Simulation summary

RPBE ΔSCF on r²SCAN+rVV10 geometries predicts that a surface Ni atom (bonded to 4 Si, and to S of the adsorbate; 0.2 Å above the adsorbate-free surface's top heavy atom; one of 2 alike) beside intact adsorbed H2S on bare (010) surface of NiSi (space group Pnma, b < a and b < c) (adsorbed at an areal density of 0.89/nm²) (remark: its lab check passed, but had no case like this; the thin slab distorts; the surface is metastable, as it has a lower form; its calibration, in a metal, may not carry over; at best metastable, as a reacted form is lower; a bond of the surface opens) has a Ni 2p3/2 binding energy (referenced to the Fermi level, calibrated to one measured line) of 852.94 eV.